gas-phase dissociation Fe(dmbd) → Fe + dmbd, dmbd: 2,3-dimethylbutadiene by r2SCAN-D4//ωB97X-D3(BJ) (remark: not checked against measurements) => BDE at 0 K 1.55 eV
gas-phase dissociation RhCp(NCMe) → RhCp + MeCN, NCMe: acetonitrile by PBE0-D3(BJ)//ωB97X-D3(BJ) (remark: not checked against measurements) => BDE at 0 K 1.16 eV